Computed values

- bilayer of α-In2Se3-type Al2Se3 (fourfold side down) sliding from AbBcA BaAcB to AbBcA CbBaC stacking, sites lettered from the bottom, anions in capitals: r2SCAN+rVV10 (remark: not checked against measurements; rough, as the gap is nearly or fully closed; a change to the β form may be easier than sliding) sliding barrier (out of AbBcA BaAcB stacking) 14.51 meV per unit cell, sliding barrier per area (out of AbBcA BaAcB stacking) 1.193 meV/Å², sliding barrier (out of AbBcA CbBaC stacking) 12.50 meV per unit cell